Co₅In₂Ni in R3m, -2% biaxial strain in the (10-10) plane / PBEsol / magnetic moment per atom: 1.0 μ_B/atom